DFT results

Ga8NiPt5Sr2 (Imma), well-separated dopants; HSE06 (remark: doubtful: it includes the strain energy of another functional's geometry); energy of the pair relative to the two isolated defects -0.032 eV
Ag10AlAu2Sn3 (Pmm2), well-separated dopants; WC (remark: doubtful: it includes the strain energy of another functional's geometry); energy of the pair relative to the two isolated defects 0.132 eV
Be8PO7 (Cm), close pair; r²SCAN; energy of the pair relative to the two isolated defects -4.682 eV
Au8CdCu5Zn2 (Cm), well-separated dopants; PET-MAD-S 1.6 (machine-learned potential) (remark: doubtful: it relaxed to a cell whose proportions differ from the given one's by over 8%); energy of the pair relative to the two isolated defects -0.151 eV